[RPBE] single W adatom on Mn-substituted Ru(0001) (Mn in 1/4 of the top layer) (remark: the same calculation in r2SCAN+rVV10 missed its lab check on metal adatoms; the added element's arrangement is assumed): energy change on adsorbing an isolated atom on the surface (negative if bound) = -6.498 eV
[RPBE] single Ru adatom on Ge-substituted W(110) (Ge in 1/4 of the top layer) (remark: the same calculation in r2SCAN+rVV10 missed its lab check on metal adatoms; the added element's arrangement is assumed): energy change on adsorbing an isolated atom on the surface (negative if bound) = -5.372 eV
[RPBE] a single Mo adatom on two layers of pseudomorphic Pd on Mo(110) (remark: the same calculation in r2SCAN+rVV10 missed its lab check on metal adatoms; the adatom is metastable, as it's lower once it enters or rearranges the surface; the adatom is partly embedded, or the surface buckles under it; the added element's arrangement is assumed): energy change on adsorbing an isolated atom on the surface (negative if bound) = -3.648 eV
[r2SCAN+rVV10] a single Cu adatom on two layers of pseudomorphic Rh on Cu(111) (remark: this method missed its lab check on metal adatoms; the adatom is partly embedded, or the surface buckles under it; probably depends on the cell's size; the slab's magnetism may be an artefact; the added element's arrangement is assumed): energy change on adsorbing an isolated atom on the surface (negative if bound) = -4.451 eV
[r2SCAN+rVV10] single cobalt adatom on cobalt (0001) with magnesium on a quarter of the top-layer lattice sites (remark: this method missed its lab check on metal adatoms; the added element's arrangement is assumed): energy change on adsorbing an isolated atom on the surface (negative if bound) = -4.259 eV